Computed values

## CaTe, (110)-oriented slab, approximately 9 Å thick
DFT (PBEsol) results
unit-cell edge length a: 4.453 Å
cell length b: 6.297 Å
average nearest-neighbor distance ⟨d_NN⟩: 3.046 Å
vertical height h between the lowest and highest atoms: 6.909 Å

## trigonal ordered Hf₀.₅Zr₀.₅S₂ (space group P3̄m1), P replacing S (PS) (site 3 of 4), substitution level 1/24
PBE+D3(BJ) results
unit-cell edge length a: 3.613 Å
unit-cell edge length c: 22.72 Å
⟨d_NN⟩ (dopant site, 3-fold coordination): 2.573 Å
volume change per atom: -1.087 %

## tetragonal NiPtSiGe (space group P4mm)
DFT (PBEsol) results
unit-cell edge length a: 3.318 Å
unit-cell edge length c: 4.958 Å
calculated density: 10.79 g/cc
average nearest-neighbor distance ⟨d_NN⟩: 2.438 Å
average distance between Si and its 10 nearest neighbours: 2.639 Å
average distance between Ge and its 10 nearest neighbours: 2.628 Å

## tetragonal GeSi₂N₄ (space group I4̄2d), Se replacing N (SeN), substitution level 1/16
DFT (PBE) results
unit-cell edge length a: 6.688 Å
unit-cell edge length c: 6.899 Å
⟨d_NN⟩ (dopant site, 3-fold coordination): 2.307 Å
volume change per atom: 6.360 %